Q: What does optB86b-vdW give for MgMnGe (P4/nmm)?
A: The magnetic moment per atom is 0.62 Bohr magnetons per atom.

Q: What does r²SCAN+SOC give for Sc2CrF8 (C2/m)?
A: The magnetic moment per atom is 0.36 Bohr magnetons per atom.

Q: What does DFT-PBEsol give for a (11-20) slab of rhombohedral IrRhCoNi (R3m) (7.9 Å film)?
A: The magnetic moment per atom is 0.65 Bohr magnetons per atom.

Q: What does MVS give for a sheet of CoTeBr (Pmmn) (2 layers)?
A: The magnetic moment per atom is 0.06 Bohr magnetons per atom.

Q: What does DFT-HSE06 give for a (0 0 1) slab of cubic LaFeF<sub>6</sub> (Fm-3m) (12.8 Å film)?
A: The magnetic moment per atom is 0.62 Bohr magnetons per atom.

Q: What does DFT-PBEsol give for the (11-20) surface of RuCo3 (P-6m2) (5.1 Å film)?
A: The magnetic moment per atom is 1.29 Bohr magnetons per atom.

Task: estimate the DFT-r2SCAN result for orthorhombic Cr<sub>2</sub>TiHf<sub>2</sub>N<sub>5</sub> (Imm2).
Answer: magnetic moment per atom 0.49 Bohr magnetons per atom

Task: estimate the DFT (LDA) result for a (11-20) slab of rhombohedral MgSc<sub>2</sub>MnO<sub>6</sub> (R-3) (10.5 Å film).
Answer: magnetic moment per atom 0.30 Bohr magnetons per atom

Q: What does rev-vdW-DF2 give for a (1 1 0) slab of tetragonal VRuCoGa (P4mm) (4.2 Å film)?
A: The magnetic moment per atom is 0.00 Bohr magnetons per atom.

Task: estimate the WC result for HoTlS2 (R-3m) (remark: not the ground state).
Answer: magnetic moment per atom 0.99 Bohr magnetons per atom

Q: What does DFT-PBEsol give for a (0 1 0) slab of orthorhombic CrFe<sub>2</sub>Rh<sub>3</sub> (Cmmm) (5.6 Å film) (remark: doubtful)?
A: The magnetic moment per atom is 0.99 Bohr magnetons per atom.

Q: What does optB86b-vdW give for the (110) surface of TiW2Mn (F-43m) (8.6 Å film)?
A: The magnetic moment per atom is 0.23 Bohr magnetons per atom.

Task: estimate the DFT-r2SCAN result for a (110) film of GdCu (about 12 Å thick, with Mg for the outermost Cu).
Answer: magnetic moment per atom 3.85 Bohr magnetons per atom

Task: estimate the DFT-HSE06 result for a (11-20) slab of trigonal Co<sub>2</sub>NiAl<sub>3</sub> (P3m1) (5.4 Å film).
Answer: magnetic moment per atom 0.62 Bohr magnetons per atom

Q: What does DFT-r2SCAN give for Ru3Co3Cu2 (Pmm2)?
A: The magnetic moment per atom is 1.05 Bohr magnetons per atom.

Task: estimate the BEEF-vdW result for a (0 0 1) slab of tetragonal WV<sub>2</sub>O<sub>6</sub> (P4<sub>2</sub>/mnm) (12.9 Å film).
Answer: magnetic moment per atom 0.37 Bohr magnetons per atom

Task: estimate the DFT-r2SCAN result for a (11-20) slab of rhombohedral CoNi<sub>2</sub>Cu (R-3m) (6.2 Å film).
Answer: magnetic moment per atom 0.85 Bohr magnetons per atom

Q: What does DFT-PBEsol give for tetragonal Zr<sub>2</sub>FePd (P4/mmm)?
A: The magnetic moment per atom is 0.19 Bohr magnetons per atom.

Task: estimate the DFT-r2SCAN result for the (0001) surface of Co3PtNi3 (P63/m) (8.2 Å film).
Answer: magnetic moment per atom 1.23 Bohr magnetons per atom

Q: What does DFT-HSE06 give for rhombohedral Ga<sub>2</sub>CrAlO<sub>6</sub> (R3)?
A: The magnetic moment per atom is 0.30 Bohr magnetons per atom.

Task: estimate the DFT-r2SCAN result for a (0 1 0) slab of orthorhombic ReFeP (Pnma) (5.6 Å film).
Answer: magnetic moment per atom 0.58 Bohr magnetons per atom

Task: estimate the BLYP result for a (10-10)-cut slab of Mn<sub>2</sub>Ge (about 14 Å thick, with Fe for the outermost Mn).
Answer: magnetic moment per atom 1.49 Bohr magnetons per atom

Task: estimate the r²SCAN+rVV10 result for the (11-20) surface of Mg2NiO3 (P-3m1) (4.5 Å film).
Answer: magnetic moment per atom 0.22 Bohr magnetons per atom

Task: estimate the DFT-PBEsol result for a (10-10) slab of hexagonal Hf<sub>2</sub>Co<sub>3</sub>Al (P6<sub>3</sub>/mmc) (8.7 Å film).
Answer: magnetic moment per atom 0.09 Bohr magnetons per atom